Simulation summary

Ga6PSb2As3 in P1 by DFT-LDA (remark: doubtful: it includes the strain energy of another functional's geometry) -> E_mix (ref. Ga6PAs5 and Ga6PSb5, both C2) 14.00 meV/atom
Ga6PSb3As2 in C2 by DFT-LDA (remark: doubtful: it includes the strain energy of another functional's geometry) -> E_mix (ref. Ga6PAs5 and Ga6PSb5, both C2) 29.14 meV/atom